Q: What does DFT-r2SCAN give for La$_2$PdPtSn$_4$ [#6]?
A: The CIE 1976 lightness is 76, the a* (CIELAB colour) is 0.00, the CIE b* is 2 and the chroma in the CIE L*a*b* colour space is 2.

Task: estimate the DFT-r2SCAN result for Y$_5$Ir$_4$In [#123].
Answer: CIE 1976 lightness 74, a* (CIELAB colour) 6, CIE b* 8 and chroma in the CIE L*a*b* colour space 10